[HSE] Al₃As₄In (P4̄3m, #215), Cr substituting for In, ordered alloy: shortest Cr–As bond length, q = +1 = 2.46 Å, displacement of Cr from the lattice site in charge state +1 = 0.02 Å, shortest Cr–As bond length, q = 0 = 2.48 Å, displacement of Cr from the lattice site in charge state 0 = 0.10 Å, shortest Cr–As bond length, q = -1 = 2.52 Å, displacement of Cr from the lattice site in charge state -1 = 0.00 Å